First-principles data

- Sn2GePb [P-6m2]: DFT (r2SCAN) cell volume per atom 33.5 A^3/atom